First-principles data

r2SCAN meta-GGA run on Co4SmSn6 (I-42m, tetragonal), (001) facet (remark: on (001), O next to Sm and Sn, H to Co and Sm) finished: energy of H2O's fragments side by side in r2SCAN = -1.24 eV
r2SCAN meta-GGA run on Ag7In2Mg3 (I4/mmm, tetragonal), (100) facet (remark: on (100), nearest to Ag) finished: barrier to splitting gaseous H2 in r2SCAN = 0.857 eV, energy of H2's fragments side by side in r2SCAN = 0.08 eV, transition-state energy for splitting H2 in r2SCAN = 0.86 eV
r2SCAN meta-GGA run on Cu3Au-type MnPd3, (111) facet finished: adsorption energy of whole H2 in r2SCAN = -0.26 eV
DFT (PBEsol) run on AlCo2Pr2 (Immm, orthorhombic), (013) facet, no spin finished: work function = 3.23 eV
r²SCAN+rVV10 run on Hf3O8Sn (P2, monoclinic) finished: flatness of the equilibrium shape = 1.11, share of the equilibrium shape on its main form of face = 32 %, sphericity of the equilibrium shape = 0.93
optB86b-vdW run on SrTe2Tl2 (R-3m, rhombohedral) finished: density = 6.86 g/cm³, energy above competing phases = 30 meV/atom
r²SCAN+U run on bixbyite-type ferric oxide, O_i center finished: binding energy of one added O atom = -1.57 eV, volume that one added O atom takes up = 8.0 Å³, change of the cell's net moment with one O atom added = 0.00 μB, size of the change of volume on adding one O atom = 7.98 Å³
HSE06 hybrid DFT run on AgTeTl (Pnma, orthorhombic) finished: calculated least direct gap = 1.24 eV, calculated band gap with spin-orbit coupling = 0.84 eV
r²SCAN+U run on BiNi2O6Pb (R3, rhombohedral) finished: largest atomic moment = 1.68 μB, magnetisation = 0.08 T, size of the spin polarisation at Fermi level = 70 %, lead of parallel spins over the best other order = -53 meV per magnetic atom
band alignment in G0W0 (on r²SCAN's bands) run on magnesium indium telluride (I-4, tetragonal), (102) facet, atoms: as cut finished: ionisation energy by G0W0 = 6.06 eV, electron affinity by G0W0 = 3.71 eV
r2SCAN meta-GGA run on Bi16NiO48Y15 (P1, triclinic) finished: density = 7.13 g/cm³, cohesive energy = 5.43 eV/atom
r²SCAN+D4 run on Sb3Se4 (C2/m, monoclinic) finished: density = 5.80 g/cm³, energy above competing phases = 97 meV/atom, states at Fermi level = 0.18 per eV per atom
r2SCAN meta-GGA run on VRh3 (Pm-3m) finished: formation energy = -0.41 eV/atom
r2SCAN meta-GGA run on Sc2Si2O7 (P21/c) (remark: with most of the surface rearranged) finished: elongation of the equilibrium shape = 1.16, flatness of the equilibrium shape = 1.165, share of the equilibrium shape on its main form of face = 29 %, mean surface energy of the equilibrium shape = 1.17 J/m², formation energy of a 5 nm particle = -3.264 eV per atom, sphericity of the equilibrium shape = 0.91
HSE06 hybrid DFT run on O6PtSr4 (R-3c, rhombohedral) finished: calculated least direct gap = 3.96 eV
r²SCAN+rVV10 run on FePb31Se32 (Pm-3m, cubic) finished: shear modulus = 30 GPa, Young's modulus = 77 GPa
r2SCAN meta-GGA run on Zr4CuGe (I422) finished: volume = 19.6 Å³/atom
r2SCAN meta-GGA run on AgCu2PSe4 (I-42m), (213) surface (remark: may be polar) finished: surface energy = 0.37 J/m2
HSE06 hybrid DFT run on AgGaSe3Zn (Cm, monoclinic) finished: calculated band gap = 1.14 eV
an optimally tuned hybrid with spin-orbit coupling run on Ruddlesden-Popper Ba2O4Zr (I4/mmm, tetragonal) finished: calculated band gap = 5.23 eV
r2SCAN meta-GGA run on Na23Ba6Ag (Fm-3m), (111) surface finished: surface energy = 0.26 J/m2
r2SCAN meta-GGA run on Cu3Dy4Ga (R-3m, rhombohedral), (11-20) facet finished: work function = 3.40 eV
r2SCAN meta-GGA run on B20 rhodium germanide finished: density = 9.88 g/cm³, energy above competing phases = 66 meV/atom, cohesive energy = 5.15 eV/atom, states at Fermi level = 0.15 per eV per atom; vs experiment: RhGe (Pnma): density = 9.7 g/cm³ (experimental, not X-ray)
r2SCAN meta-GGA run on GeTi2 (P-62m, hexagonal) finished: volume = 16.2 Å³/atom